compound; symmetry; functional; nearest neighbours (Ge–Sb) [Å]; nearest neighbours (Sb–Sb) [Å]; nearest neighbours (La–Sb) [Å]
La2GeSb4; P-4m2; r2SCAN+rVV10; 2.85; 3.09; 3.30